Calculations on the Ge–Cl complex (Ge_Zr–Cl_O) in m-zirconium oxide (charge 0, spin 1/2, on the O site with 3 Zr at a mean 2.09 Å, about C1 symmetry, nucleus: Zr with 6 O at 2.05 to 2.24 Å and 1 Cl at 2.44 Å, 4.57 Å from the atom with the most spin) with PBEsol on HSE06 geometries (remark: this charge is never the stable one) yield a quadrupolar coupling constant of ⁹¹Zr of -14.1 MHz and an integrated spin magnetization in the atom's Voronoi volume of 0.027 electrons. With DD-PBE0 on HSE06 geometries, we obtain for the F–Al complex (F_O–Al_Zr) in ordered Hf0.5Zr0.5O2 (Pc) (polar orthorhombic phase, Hf and Zr in alternate (001) planes, charge -1, spin 1/2, on the O site with 1 Hf and 2 Zr at a mean 2.11 Å, about C1 symmetry, nucleus: Zr with 6 O at 2.08 to 2.44 Å and 1 F at 2.47 Å, with the most spin) (remark: not checked against measurements) a quadrupolar coupling constant of ⁹¹Zr of -29.0 MHz.